compound  space group  functional  remark  energy of formation [eV per atom]
SrZrSb₂  R3̄m, no. 166  HSE06  doubtful: it includes the strain energy of another functional's geometry  -0.96